BaNiF6 (R-3m), +1.5% biaxial strain in the (0001) plane; PBEsol; cell volume per atom 14 A^3/atom
BiSF (P63mc, No. 186), at the lattice parameters of BiSeF; r²SCAN+D3(BJ); hole effective mass (harmonic mean over directions) 0.842 m_e; arithmetic mean of the Voigt and Reuss shear moduli 12.47 GPa; Young's modulus (Voigt–Reuss–Hill average) 31.22 GPa; C11 93.27 GPa; C12 28.30 GPa
CrPt2Cd (P4/mmm, No. 123), under uniaxial strain of -1.2% in the [110] direction; HSE06; calculated energy band gap 0.0 eV
Zr3Bi2Sb (Cmcm, No. 63), -4.5% axial strain along [010] at fixed cross-section; HSE06; N(E) within ~0.4 eV of E_F 0.457 states/eV per atom; E_strained − E_unstrained 35.70 meV per atom; uniaxial stress (tension positive) -11.32 GPa
Mg3Cu2O5 (Immm); SevenNet-l3i5 (machine-learned potential); E_form -1.6 eV/atom
InBP2 (P3m1, No. 156), (0001) biaxial strain, ε = -0.75%; SCAN+rVV10; N(E) within ~0.2 eV of E_F 0.112 states/eV per atom
Ca2TiSe4 (Cmmm, No. 65); PBEsol (remark: doubtful: the gap is so narrow that the bands may be inverted); effective mass of electrons 0.34 m_e
TiNb3Co7Cu (R3m, No. 160); PBEsol; N(E) within ~0.4 eV of E_F 1.428 states/eV per atom